| formula | symmetry | case | experimental value | method | calculated E_gap [eV] |
|---|---|---|---|---|---|
| BaMg2N2 | #164 | P = 12 GPa | - | r2SCAN0 | 2.74 |
| BaLaCa2Pt | P4/mmm | on the lattice of BaSrCa2Pt | - | HSE06 | 0.00 |
| AgAuBr3Cl | #9 | - | - | HSE06+D3(BJ) | 1.25 |
| Mo3B4 | #71 | - | - | PBEsol+DMFT | 0.00 |
| CoPd3 | #123 | (001) plane strained biaxially by -1% | - | PBEsol+SOC | 0.00 |
| La2PtPb3 | #44 | - | - | PBEsol | 0.00 |
| TiVSn2O8 | Immm | - | - | PBE0 | 3.84 |
| PbTe | #62 | lattice fixed to that of TiTe | unstrained PbTe (Fm-3m): band gap = 0.3 eV (approximate) | HSE06 | 0.00 |
| MgZn2S2Te | #44 | uniaxial strain ∥ [100]: -0.8% | - | DD-r2SCANH | 2.47 |
| BaCaBiH | #187 | - | - | r2SCAN | 0.98 |
| B-type Sc2O3 | #12 | uniaxial strain ∥ [001]: +1.5% | unstrained Sc2O3 (Ia-3): band gap = 6.0 eV (approximate) | HSE06 | 5.20 |
| ZnPd5Al4 | #123 | - | - | HSE06 | 0.00 |
| HfSnSe4 | P2/m | - | - | r2SCAN+D3(BJ) | 0.00 |
| L12 HfPt3 | #221 | - | - | r2SCAN+D3(BJ)-ATM+SOC | 0.00 |
| RuCu2Al4 | I4/mmm | - | - | rSCAN | 0.00 |
| Sc2Se2Te | #71 | P = 4 GPa | - | HSE06 | 1.02 |
| Ba2TiPbO6 | #38 | - | - | PBEsol | 0.76 |
| AgPd5Al4 | #123 | - | - | HSE06 | 0.00 |
| ZrPd | #129 | - | - | r2SCAN+SOC | 0.00 |
| InAl2B2N5 | #44 | uniaxial strain ∥ [001]: +3% | - | HSE06 | 3.15 |
| Y2InN | #12 | - | - | AM05 | 0.00 |
| SrYAgSeTe2 | #63 | - | - | r2SCANh | 1.77 |
| ZnInAlSe2S2 | #5 | - | - | DD-RSH-CAM | 3.23 |
| FeAu5 | #65 | lattice fixed to that of PdAu5 | - | HSE06 | 0.00 |